Compound & System & Theory & Remark & Shortest Ti(adsorbate)-Si(surface) bond length [angstrom] \\
\hline
TiI4/C54-TiSi2(001), clean surface & molecularly adsorbed at 0.64 per nm² & rev-vdW-DF2 & partly dissociated, with a bond stretched by over 18%; the thin slab distorts; the surface is metastable, as it has a lower form & 2.50 \\